Computed values

compound & space group & system & method & remark & result \\
\hline
Al₂O₃(0001) (α phase, clean surface) & - & C atom (bonded to O and 2 C) of intact adsorbed hexafluoroacetylacetone (enol), adsorbate coverage of 0.73 per nm² & r2SCAN ΔSCF on r2SCAN+rVV10 geometries & not checked against measurements; at best metastable, as a reacted form is lower; a bond of the surface opens & core-level C 1s binding-energy shift (relative to C bonded to O and 2 C in gaseous Hhfac, 1.31, 1.36 and 1.52 Å from its heavy neighbours) -1.90 eV; initial-state part of the C 1s shift (relative to C bonded to O and 2 C in gaseous Hhfac, 1.31, 1.36 and 1.52 Å from its heavy neighbours) -0.96 eV; final-state (screening) part of the C 1s shift (relative to C bonded to O and 2 C in gaseous Hhfac, 1.31, 1.36 and 1.52 Å from its heavy neighbours) -0.94 eV \\
Mo(110)-(2×1) with 0.5 ML of O in threefold hollow sites & - & C atom (bonded to 2 H, C and Al; C-C 1.53 Å, C-Al 1.97 Å) of intact adsorbed AlEt3, adsorbate coverage of 0.89 per nm² & PBEsol ΔSCF on r2SCAN+rVV10 geometries & not checked against measurements; at best metastable, as a reacted form is lower & core-level C 1s binding-energy shift (relative to C bonded to 2 H, C and Al in gaseous AlEt3, after adding the adsorbate-free surface's work function) -1.02 eV \\
(2×2)-O_fcc/Ir(111) at θ_O = 0.25 & - & C atom (in C9H15Pt; bonded to H, 2 C and Pt; one of 3 alike) of the adsorbed product of the step Pt(MeCp)Me3 → C9H15Pt* + H* (Pt(MeCp)Me3 dissociates at a C-H bond of the ring's methyl), adsorbate coverage of 0.98 per nm² & RPBE ΔSCF on r2SCAN+rVV10 geometries & not checked against measurements; the product may have lower forms & core-level C 1s binding-energy shift (relative to C bonded to H, 2 C and Pt in gaseous Pt(MeCp)Me3, 1.43, 1.43 and 2.33 Å from its heavy neighbours, after adding the adsorbate-free surface's work function) 0.12 eV \\
α-cristobalite SiO₂(101) with 4.9 Q³ silanols/nm² & - & C atom (in C7H11Ru; bonded to 3 C and Ru; one of 2 alike) of the adsorbed product of the step O-H* + Ru(EtCp)(dmpd) → O-Ru(dmpd)* + EtCpH (dmpd = 2,4-dimethylpentadienyl), adsorbate coverage of 0.61 per nm² & PBEsol ΔSCF on r2SCAN+rVV10 geometries & not checked against measurements; the product may have lower forms & core-level C 1s binding-energy shift (relative to C bonded to 3 C and Ru in gaseous Ru(EtCp)(dmpd), 1.42, 1.43, 1.50 and 2.23 Å from its heavy neighbours) 0.46 eV \\
adsorbate-free Ru(0001) & - & C atom (bonded to 3 H and C; one of 3 alike) of intact adsorbed (2,4-dimethylpentadienyl)(ethylcyclopentadienyl)ruthenium, adsorbate coverage of 0.99 per nm² & r2SCAN ΔSCF on r2SCAN+rVV10 geometries & not checked against measurements; partly dissociated, with a bond stretched by over 18% & core-level C 1s binding-energy shift (relative to C bonded to 3 H and C in gaseous Ru(EtCp)(dmpd), 1.51 Å from its heavy neighbour, after adding the adsorbate-free surface's work function) -0.18 eV; initial-state part of the C 1s shift (relative to C bonded to 3 H and C in gaseous Ru(EtCp)(dmpd), 1.51 Å from its heavy neighbour, after adding the adsorbate-free surface's work function) 1.65 eV; final-state (screening) part of the C 1s shift (relative to C bonded to 3 H and C in gaseous Ru(EtCp)(dmpd), 1.51 Å from its heavy neighbour, after adding the adsorbate-free surface's work function) -1.83 eV \\
a-HfO₂ with OH coverage of 6.7 nm⁻² & - & C atom (bonded to 3 H and N; one of 2 alike) of intact adsorbed 1,3-dimethylimidazol-2-ylidene, adsorbate coverage of 0.84 per nm² & r2SCAN ΔSCF on r2SCAN+rVV10 geometries & not checked against measurements; one small patch, and a learned potential made the glass & core-level C 1s binding-energy shift (relative to C bonded to 3 H and N in gaseous IMe) -0.78 eV; initial-state part of the C 1s shift (relative to C bonded to 3 H and N in gaseous IMe) 0.44 eV; final-state (screening) part of the C 1s shift (relative to C bonded to 3 H and N in gaseous IMe) -1.22 eV \\
NH₂- and H-passivated Si(100)-2×1 (one of each per dimer, NH₂ lining one side of the row and H the other) & - & C atom (in C9H24HfN3; bonded to 2 H, N and C; one of 3 alike) of the adsorbed product of the step N-H* + Hf(NEtMe)4 → N-Hf(NEtMe)3* + HNEtMe, adsorbate coverage of 0.85 per nm² & PBEsol ΔSCF on r2SCAN+rVV10 geometries & not checked against measurements; the product may have lower forms & core-level C 1s binding-energy shift (relative to C bonded to 2 H, N and C in gaseous Hf(NEtMe)4) -1.33 eV \\
4H-carborundum & P6₃mc & point defect Ru_Si, 4H polytype, charge 0, on the Si site with 4 C at 1.89 to 1.90 Å, atom: C with 3 Si at 1.88 Å and 1 Ru at 1.98 Å, 2.0 Å from the defect & HSE06 ΔSCF on r2SCAN geometries & such values missed their lab check & core-level C 1s binding-energy shift (relative to the same site in the perfect crystal) 0.03 eV; core-level C 1s binding-energy shift (relative to the mean over C's sites in the perfect crystal) 0.05 eV \\
AlN(101̄0) surface with every topmost Al capped by one NH₂ and every topmost N by one H & - & C atom (in C2H5Al; bonded to 2 H, C and Al) of the adsorbed product of the step N-H* + N-AlEt2* → (N)2AlEt* + C2H6 (earlier: AlEt3 monomer binds at N-H and loses Et as C2H6), adsorbate coverage of 1.08 per nm² & r2SCAN ΔSCF on r2SCAN+rVV10 geometries & not checked against measurements; the product may have lower forms & core-level C 1s binding-energy shift (relative to C bonded to 2 H, C and Al in gaseous AlEt3) -1.42 eV; initial-state part of the C 1s shift (relative to C bonded to 2 H, C and Al in gaseous AlEt3) -0.39 eV; final-state (screening) part of the C 1s shift (relative to C bonded to 2 H, C and Al in gaseous AlEt3) -1.03 eV \\